Simulation summary

[r²SCAN+rVV10//rev-vdW-DF2] SiH₂I₂* on Mo(111) (remark: the same calculation in rev-vdW-DF2 missed its lab check; some starts fell apart, so it may be short-lived): adsorption energy (negative values indicate binding) = -1.37 eV, formation energy relative to HI(g), SiH₄(g) and H₂(g) = -2.78 eV